DFT results

Crystal; Space group; Method; Result
Ti2V2Pd; I4/mmm; r2SCAN; volume 14.8 Å³/atom
HfRhZn11; C2/m; r2SCAN; "interband ε2 (0.5 eV) 107; interband ε2 (0.75 eV) 70; interband ε2 (1 eV) 49; interband ε2 (1.25 eV) 33; interband ε2 (1.5 eV) 25; interband ε2 (2 eV) 18"
N1 Sb1 Sr3; P63/mmc; r²SCAN+rVV10; volume 28.2 Å³/atom
ZnC2O4·2H2O; C2/c; r²SCAN+rVV10; "shear modulus 17.1 GPa; Young's modulus 44.4 GPa; Poisson ratio 0.29; density 2.72 g/cm³; hydrostatic bulk modulus 22.5 GPa; universal anisotropy index 5.0"